Simulation summary

## CoGa2 (P4/mmm)
r²SCAN results
elastic modulus: 182 GPa

## ZnAl2Si4P2S (R3m)
r²SCAN results
elastic modulus: 133 GPa

## KNaRuOsO6 (R-3)
r2SCAN+rVV10 results
elastic modulus: 93 GPa

## TiWMoO8 (P21)
r2SCAN+rVV10 results
elastic modulus: 159 GPa

## Al32O47 (C2)
r²SCAN results
elastic modulus: 395 GPa